Computed values

[DFT-HSE06] monoclinic K3BiCd2O6 (space group C2/m): computed smallest direct gap = 2.74 eV, computed fundamental gap including spin–orbit effects = 2.62 eV
[r2SCAN+rVV10] Si2Sb2Te (space group P2/c): volume per atom = 27.6 Å³ per atom
[DFT-HSE06] rhombohedral PbY2ZrO6 (space group R3): computed smallest direct gap = 4.10 eV
[r2SCAN+rVV10] GeTeS (space group P-4): volume per atom = 28.4 Å³ per atom